DFT results

HSE06-D3(BJ)//r²SCAN+rVV10 gives the etch step (*O)SiF3 + HCl(g) + H2O(g) → *OH + H2O(g) + SiClF3(g) (HCl breaking the last Si-O back bond, with H2O as the proton's relay; once the site has reacted with 2 HF) on amorphous SiO2 (4.1 OH/nm²) (four-coordinate silicon site, initial bond distances 1.56, 1.57 and 1.57 Å to fluorine and 1.60 Å to oxygen, 1.45 nm² cell) (remark: r2SCAN+rVV10 missed its lab check on barriers; one patch of a glass that a learned potential made; one site of one small amorphous model; the surface is metastable, as it has a lower form) a forward activation barrier starting from the adsorbed reactant of 0.96 eV, a saddle-point energy relative to the separated reactants of 0.01 eV, a barrier for the reverse step, starting from the adsorbed products of 0.37 eV and an overall barrier height with desorption, max(Ej − Ei) for state j after state i of 1.28 eV.